Task: estimate the r²SCAN + SOC result for electrons in Ca2PtO4 (Pbam).
Answer: thermoelectric power (TEP) at room temperature with doping of 1e+18 per cubic centimetre -653 uV/K, thermoelectric power (TEP) at room temperature with doping of 1e+19 per cubic centimetre -455 uV/K, thermoelectric power (TEP) at room temperature with doping of 1e+20 per cubic centimetre -262 uV/K and thermoelectric power (TEP) at room temperature with doping of 1e+21 per cubic centimetre -98 uV/K

Task: estimate the r²SCAN + SOC result for negative charge carriers (e⁻) in half-Heusler ScRhTe (remark: The undoped crystal's own electrons and holes change the coefficient by 10 μV/K or more up to 10¹⁹ per cm³ at 900 K, and the second set's often at heavier doping and lower temperature too. Those values hang on the gap, and on giving electrons and holes the same relaxation time. r2SCAN usually makes a gap too narrow. HSE06 gives these bands a gap of 0.91 eV).
Answer: thermoelectric power (TEP) at room temperature with doping of 1e+18 per cubic centimetre -604 uV/K, thermoelectric power (TEP) at room temperature with doping of 1e+19 per cubic centimetre -406 uV/K, thermoelectric power (TEP) at room temperature with doping of 1e+20 per cubic centimetre -210 uV/K and thermoelectric power (TEP) at room temperature with doping of 1e+21 per cubic centimetre -68 uV/K

Task: estimate the r²SCAN + SOC result for p-type conduction in indium(III) fluoride (R-3c) (remark: The holes are so heavy that they may hop rather than move in bands, which the calculation assumes).
Answer: thermoelectric power (TEP) at room temperature with doping of 1e+18 per cubic centimetre 797 uV/K, thermoelectric power (TEP) at room temperature with doping of 1e+19 per cubic centimetre 599 uV/K, thermoelectric power (TEP) at room temperature with doping of 1e+20 per cubic centimetre 403 uV/K and thermoelectric power (TEP) at room temperature with doping of 1e+21 per cubic centimetre 220 uV/K

Task: estimate the r²SCAN + SOC result for electrons in Hg2P3Cl (C2/c).
Answer: thermoelectric power (TEP) at room temperature with doping of 1e+18 per cubic centimetre -420 uV/K, thermoelectric power (TEP) at room temperature with doping of 1e+19 per cubic centimetre -228 uV/K, thermoelectric power (TEP) at room temperature with doping of 1e+20 per cubic centimetre -79 uV/K and thermoelectric power (TEP) at room temperature with doping of 1e+21 per cubic centimetre -42 uV/K